Computed values

surface obtained by adding 10.7 F atoms per nm² to bare Mo(110), recoil ejection of F from the surface, kick along the outward normal to the F atom, which has 2 F-Mo bonds to the surface and is outermost, 0.84 nm² cell at 0 K | r²SCAN molecular dynamics (remark: not checked against measurements) | estimated outward kinetic energy of the ejected F atom after a recoil of 5.576 eV: 0.23 eV | estimated outward kinetic energy of the ejected F atom after a recoil of 7.602 eV: 2.26 eV